Simulation summary

1. amorphous InGaZnO4, In atom (bonded to 5 O at 2.11 to 2.30 Å), defect-free, quenched sample 7: LAK on r2SCAN geometries (remark: such values missed their lab check, which had only other elements; a learned potential made the glass) quadrupole coupling constant C_Q of ¹¹⁵In -133 MHz
2. TiN [Fm-3m], cleavage on the (211) plane, cut between atomic planes 0.86 Å apart, with Ti and N outermost on both sides: DFT (r2SCAN) (remark: not checked against measurements; r2SCAN probably overstates the clean faces' magnetism) relaxed work of separation W_sep in the 1×1 surface cell (both surfaces combined) 5.97 J/m^2, rigid W_sep (both faces together, unrelaxed) 8.02 J/m^2, critical cleavage stress σ_c for rigid separation 54.0 GPa, opening δ at σ_max 0.6 Å, rigid separation energy per cut bond 1.37 eV
3. gaseous RuH3, name: ruthenium trihydride: r2SCAN-D4//ωB97X-D3(BJ) (remark: not checked against measurements; a ground state's spin is unsure) AEA 1.00 eV, vertical photodetachment energy of the anion 0.97 eV
4. amorphous 4:2:3 indium-gallium-zinc oxide, Zn atom (bonded to 4 O; 3.83 Å from the defect) at an O vacancy holding one H (charge -1; as H on metal; the missing O was bonded to 2 In and 2 Zn; nearest metals Zn at 1.8 Å, Zn at 1.9 Å, In at 2.1 Å, In at 2.5 Å and Zn at 3.6 Å): LAK on r2SCAN geometries (remark: such values missed their lab check; a learned potential made the glass; it may ionize in a larger cell; metals trap two of the electrons, and in HSE06 such forms are almost never as stable as charge +1) ⁶⁷Zn quadrupolar coupling constant C_Q 35.1 MHz
5. (0001) surface of β-Si3N4 with NH2 and NH coverages of 6.0 and 6.0 nm⁻², surface N atom (bonded to H and Si, and to Zr of the adsorbate; donating an H bond to N; level with the adsorbate-free surface's top heavy atom) beside the adsorbed product of the step N-Zr(C5H5)(NMe2)2* + NH3 → N-Zr(C5H5)(NH2)(NMe2)* + HNMe2 (earlier: ZrCp(NMe2)3 binds at N-H and loses NMe2 as HNMe2), surface concentration Γ = 0.67 nm⁻²: r2SCAN+rVV10 (remark: the product may have lower forms) length of the N–H bond 1.02 Å, length of the N–Si bond 1.71 Å, substrate–adsorbate bond distance d(N–Zr) 2.07 Å, r(H···N) as hydrogen-bond donor 2.01 Å
6. Pt5CdAs [P4/mmm, tetragonal], r2SCAN-optimized geometry: PBEsol + Boltzmann transport with a constant relaxation time (remark: the same calculation in r2SCAN missed its lab check on Hall coefficients for a constant mean free path) ordinary R_H at 295 K (H ∥ a, low-field limit, negative if electron-like) 3.00 ×10⁻¹⁰ m³/C, ordinary weak-field Hall coefficient at 295 K with the field along the c axis (negative for electron-like carriers) 1.22 ×10⁻¹⁰ m³/C, low-field ordinary Hall constant at 295 K, averaged over field directions (positive if hole-like) 2.41 ×10⁻¹⁰ m³/C
7. 0.781 at.% N-substituted Ge (Fd-3m, impurity density 3.4×10²⁰ cm⁻³), periodic charge-neutral doping, pristine r2SCAN lattice constants, SOC not included, using the L-valley conduction band edge: TASK on r2SCAN geometries (remark: not checked against measurements) undoped-host Γ-valley offset E_Γ − E_c -0.077 eV, dopant-induced change in the offset of the zone-center conduction valley from the band edge 0.125 eV, Δ-valley energy at 0.81 Γ–X relative to the CBM (undoped) 0.439 eV, doping-induced shift of the conduction band valley at 0.81 of the way from Γ to X relative to the band edge 0.042 eV
8. Al(CH2CHCH2)(C2H5)(ads) → Al(C2H5)(ads) + CH2CHCH2(ads) on mixed-terminated (Al/Ir) IrAl(110): harmonic transition-state theory on RPBE//rev-vdW-DF2 log10 of the forward rate constant in s⁻¹ at 200 °C 10.2, log10 of the forward rate constant in s⁻¹ at 300 °C 10.7, log10 of the forward rate constant in s⁻¹ at 400 °C 11.1, log10 of the reverse reaction rate per site in s⁻¹ at unit coverages and 300 °C 4.4
9. 4H-silicon carbide, Mg–H defect pair (Mg_{Si}–H_{i}), 4H polytype, charge +1, spin 1, on the quasi-cubic site of Si, about Cs symmetry, nucleus: Si with 4 C at 1.85 to 1.88 Å, 1.85 Å from the atom with the most spin, mean of 2 alike: PBEsol on HSE06 geometries (remark: the isotropic part lacks core polarization) A_iso(²⁹Si) 8.04 MHz, b(²⁹Si) (A∥ = a + 2b) 0.23 MHz
10. OH-terminated SiO2(101) (α-cristobalite, single silanols, 4.9 OH nm⁻²), etch step (*O)3SiF + CH3F(g) → (*O)2SiF2 + *OCH3 (CH3F breaking the Si-O back bond), cell area 1.63 nm²: HSE06-D3(BJ)//r2SCAN+rVV10 with a ωB97M-V cluster correction (remark: r2SCAN+rVV10 missed its lab check on barriers) forward barrier from the adsorbed state 2.94 eV, relative TS energy (separated reactants = 0) 2.53 eV, E_a (reverse) 2.30 eV
11. gas-phase reaction SnMe3(NH2) → SnMe2(NH2) + Me: a collision-limit estimate on ωB97M(2)//PBE0-D3(BJ) (remark: not checked against measurements) upper bound on log10(k∞/s⁻¹) at 200 °C -13.7, upper bound on log10(k∞/s⁻¹) at 300 °C -8.2, upper bound on log10(k∞/s⁻¹) at 400 °C -4.3
12. cubic boron arsenide [F-43m, cubic], Y incorporated on the B sublattice (Y_{B}), neutral, Y relaxed off-center, resembling a vacancy-interstitial pair: r2SCAN + T-matrix and Boltzmann transport (remark: this method missed its lab check; rough, as it's largely extrapolated to long waves) lattice thermal conductivity κ_L (300 K, 1e21 defects/cm³) 31.3 W m-1 K-1